compound  symmetry  system  theory  remark  ²⁵Mg nuclear quadrupole coupling constant [MHz]  spin density integrated over the atom's Voronoi cell [electrons]
magnesium oxide (MgO)  Fm-3m, #225  C-for-O substitution, charge +3, spin 1/2, about Cs symmetry, nucleus: Mg with 6 O at 1.99 to 2.15 Å and 1 C at 2.40 Å, 2.4 Å from the atom with the most spin  DD-PBE0 on HSE06 geometries  this charge is never the stable one  1.71  0.002
alpha-quartz SiO2  P3221  Mg on Si's site next to N on O's site, charge -1, spin 1, about C1 symmetry, nucleus: Mg with 3 O at 1.84 to 1.86 Å and 1 N at 2.12 Å, part of the defect, 2.12 Å from the atom with the most spin  DD-PBE0 on HSE06 geometries  -  22.2  0.003